Calculated properties

crystal  space group  system  functional  r2SCAN E_ads(H2, molecular) [eV]
Ni3ZnN  Pm-3m  (100) surface plane  r²SCAN  -0.78
olivine-type Mg2SiS4  -  (100) surface plane  r²SCAN  -0.06
ZnAlAsSe  R3m  (11-20) surface plane  r²SCAN  -0.06
Bi12SnO20  I23  (110) surface plane  r²SCAN  -0.06
Ca2Mg2Zn15  R-3m  (0001) surface plane  r²SCAN  -0.08
Cu3ScO6  Cmmm  (021) surface plane  r²SCAN  -0.10
Na2Gd2Sb2Se9  C2/m  (001) surface plane  r²SCAN  -0.09
Er4Sb3Se  R-3m  (01-18) surface  r²SCAN  -0.22
SrLa7Cu4Sn4O24  Pm  (10-1) surface plane  r²SCAN  -0.12
Nb4O5  Cmmm  (010) surface plane  r²SCAN  -0.20
Fe5Ni7  P4/mmm  (113) surface plane  r²SCAN  -0.39
TlAc4Te3  I4/mmm  (001) surface plane  r²SCAN  -0.15
anti-Th3P4-type Gd4Bi3  -  (211) surface plane  r²SCAN  -0.23
La3Te2S  P-3m1  (10-12) surface  r²SCAN  -0.12
AgCuZnGeTe4  I-4  (110) surface plane  r²SCAN  -0.17
ZrGa8C7  R-3m  (10-14) surface  r²SCAN  -0.10